Calculated properties

DFT (r2SCAN) run on FePd15Cu4 (P4/mmm) finished: magnetic moment per atom = 0.00 Bohr magnetons per atom
DFT (r2SCAN) run on wurtz-stannite CdAg2SiS4 finished: e-ph coupling parameter for 0.1 doped holes per atom using the r²SCAN functional = 0.49, logarithmic average frequency of the Eliashberg function α²F(ω) from r2SCAN with 0.1 doped holes per atom = 6.9 meV, Tc (anisotropic, r2SCAN, 0.1 holes/atom) = 0.8 K, superconducting Tc at 0.1 holes/atom (r2SCAN) = 0.7 K
DFT (r2SCAN) run on In10CaO16 (R3m, no. 160) finished: bulk modulus B0 = 134 GPa
DFT (r2SCAN) run on Zr4SiC2(10-11) surface (P6_3/mmc, no. 194) finished: work function = 3.23 eV
r2SCAN+U run on GaAl3O6 (R3) finished: shear elastic modulus = 146 GPa, Young's modulus E = 367 GPa
DFT (r2SCAN) run on Y2Zr2O7 (Fd-3m) finished: clamped-ion dielectric permittivity ε(∞) = 4.37, min. optical phonon freq. = 52 cm-1, highest Γ-point phonon frequency including LO–TO splitting = 778 cm-1
DFT (r2SCAN) run on Fe10V2Dy (Immm, no. 71) finished: formation enthalpy = -0.03 eV atom⁻¹
DFT (r2SCAN) run on Ga2LiKCs4F12 (R-3m, no. 166) finished: theoretical energy gap = 7.35 eV